First-principles data

* ordered In0.25Al0.75 (Pmmm): PBEsol theoretical bandgap energy 0.0 eV
* PdPtTe4(010) surface (P21/c), 9.9 Å slab: LAK (remark: doubtful: it includes the strain energy of another functional's geometry) surface energy γ 0.0 J/m²
* WSiC2 (P3m1), Al-for-Si substitution (Al_{Si}) (site 2 of 3), 1 in every 12 substituted: PBE electronic density of states near the Fermi level (within about 0.4 eV) 0.354 states/eV per atom
* 2H-WTe2 (P63/mmc), sheet, 3 layers: LDA electron affinity (EA) 4.0 eV
* RuCoGeSi (P21), (100) surface, 4.6 Å film: r²SCAN magnetic moment per atom 0.3 μ_B/atom
* Mg3ICl5 (P31m): r2SCAN+D3(BJ) ΔHf -2.1 eV atom⁻¹
* CoRuAl2 (P4/mmm), (110) surface, 4.1 Å film: PW91 work function 4.5 eV
* LaSr (P-6m2): PBE+D3(BJ) (remark: doubtful: it includes the strain energy of another functional's geometry) ΔHf 0.2 eV atom⁻¹
* HfO2 (hafnium dioxide) (P21212), (010) facet, 7.7 Å slab: LDA (remark: doubtful: it includes the strain energy of another functional's geometry) surface energy γ 3.0 J/m²
* φ-AgIn2 (I4/mcm), (101) surface, 11.1 Å film: PW91 work function 3.8 eV
* bcc potassium metal: PBE lattice parameter a 5.241 Å, ρ_calc 0.902 g/cm^3, average nearest-neighbor distance ⟨dNN⟩ 4.539 Å, min. internuclear distance 4.539 Å [measured: a = 5.321 Å (bcc, 293 K), density = 860 kg/m³ (at STP)]
* stannite-type GaZn2CuSe4, Hg-for-Cu substitution (Hg_{Cu}), 1 in every 4 substituted: PBEsol lattice parameter a 5.684 Å, cell length c 11.26 Å, avg. dopant–NN distance (4 neighbors) 2.647 Å, relative change in mean atomic volume 3.518 %